r2SCAN+rVV10 gives SrSn2Se4 (space group Pnma) an electron effective mass along c of 0.40 m₀, an electron m* (∥ b) of 0.72 m₀ and an electron effective mass along [100] of 1.7 m₀.
r2SCAN+rVV10 predicts that Nb(PF6)F4 (space group P-1) has an electron effective mass along [100] of 4.4 m₀.
r2SCAN+U gives Nd2Mo2O7 (space group I4_1/a) an electron mass m* in the basal (ab) plane of 1.5 m₀ and an electron effective mass along c of 2.4 m₀.
r²SCAN predicts that Na2HfSi4O11 (space group C2/c) has an electron effective mass at 7° from [101] of 0.49 m₀, an electron m* (∥ b) of 0.54 m₀ and an electron effective mass at 21° from [10−1] of 0.56 m₀.
r²SCAN predicts that cesium zirconate (Cs2ZrO3) (space group Cmcm) has an electron effective mass along [100] of 0.65 m₀, an electron effective mass along c of 0.69 m₀ and an electron m* (∥ b) of 3.3 m₀.
r²SCAN predicts that K4CaF6 (space group R-3c) has an electron mass m* in the basal (ab) plane of 0.59 m₀ and an electron effective mass along c of 0.61 m₀.
r²SCAN gives CsMgAcF6 (space group Imma) an electron effective mass along [100] of 0.48 m₀, an electron m* (∥ b) of 0.52 m₀ and an electron effective mass along c of 0.53 m₀.
r²SCAN gives Cs3Ag2O4 (space group Cmcm) an electron effective mass along c of 13 m₀ and an electron effective mass along [100] of 22 m₀.